First-principles data

Formula & Symmetry & Theory & Formation energy per atom [eV per atom] \\
\hline
Se1 Si1 & C2 & r2SCAN+rVV10 & -0.34 \\